DFT results

Calculations on SmNiBN in P4/nmm with r2SCAN meta-GGA (remark: 4f moments left out) yield a magnetic moment per atom of 0.00 μB/atom.
Calculations on Fe2O3 in Ia-3 with r²SCAN+U yield a magnetic moment per atom of 0.00 μB/atom. In the lab, Fe2O3 (γ, spinel, Fd-3m) shows a saturation moment per atom of 0.46 μB.
Calculations on the lutetium copper oxide Lu2Cu2O5 in Pna21, no. 33 with r2SCAN meta-GGA yield a magnetic moment per atom of 0.00 μB/atom.
Calculations on the scandium technetium silicide Sc2Tc3Si in R-3m, no. 166 with r2SCAN meta-GGA yield a magnetic moment per atom of 0.00 μB/atom.
With PBE0, we obtain for Li2MgSc4Ge2Si6O24 in P-1, no. 2 a magnetic moment per atom of 0.00 μB/atom.
With r²SCAN+U, we obtain for the magnesium manganese oxide MgMnO3 in Pnma, no. 62 a magnetic moment per atom of 0.00 μB/atom.
With r²SCAN+rVV10, we obtain for 1T-TiTe2 a magnetic moment per atom of 0.00 μB/atom.
Calculations on Cu2MgGeTe4 in I-42m, no. 121 with HSE06 hybrid DFT yield a magnetic moment per atom of 0.00 μB/atom.
With r²SCAN+rVV10, we obtain for the mercury gallium sulfide HgGa2S2 in R-3m, no. 166 a magnetic moment per atom of 0.00 μB/atom.
With r2SCAN meta-GGA, we obtain for LiYAlVN4 in I-4, no. 82 a magnetic moment per atom of 0.00 μB/atom.
With r²SCAN+rVV10, we obtain for NbNOF6 in R3, no. 146 a magnetic moment per atom of 0.00 μB/atom.
Calculations on CaZnOSe in R3m, no. 160 with rev-vdW-DF2 yield a magnetic moment per atom of 0.00 μB/atom.
Calculations on Ge3TeSe2 in P-3m1 with r²SCAN+rVV10 yield a magnetic moment per atom of 0.00 μB/atom.